Calculations on a Ru atom (in C2HO3Ru; bonded to 2 C and O, and to 2 O of the surface) of the adsorbed product of the step O-Ru(C5H5)(CO)2* + H2O → O-Ru(OH)(CO)2* + CpH (earlier: RuCpEt(CO)2 binds at O-H and loses Et as C2H6) on α-cristobalite SiO₂(101) with 4.9 Q³ silanols/nm² (at a coverage of 0.61/nm²) with r2SCAN+rVV10 (remark: the product may have lower forms) yield a shortest bond length Ru-C of 1.79 Å, a longest bond length Ru-C of 1.83 Å, a bond length Ru-O of 2.04 Å, a shortest bond length Ru-O (to the surface) of 2.03 Å, a longest bond length Ru-O (to the surface) of 2.25 Å and a height above the adsorbate-free surface's top heavy atom of 0.6 Å.

Calculations on a Ru atom (bonded to 10 C) of gaseous (benzene)(1,3-cyclohexadiene)ruthenium (Ru(C6H6)(chd)) (free gas-phase molecule) with r2SCAN+rVV10 yield a shortest bond length Ru-C of 2.13 Å and a longest bond length Ru-C of 2.24 Å.

Calculations on a Ru atom (in C10H8Ru; bonded to 10 C, and to 2 Ir of the surface) of reacted RuCp2 (split into C10H8Ru (on Ir) and 2 × H (on Ir)) on clean (111) surface of iridium (at a coverage of 0.98/nm²) with r2SCAN+rVV10 (remark: other products may be lower) yield a shortest bond length Ru-C of 2.18 Å, a longest bond length Ru-C of 2.27 Å, a shortest bond length Ru-Ir (to the surface) of 3.14 Å, a longest bond length Ru-Ir (to the surface) of 3.15 Å and a height above the adsorbate-free surface's top heavy atom of 2.9 Å.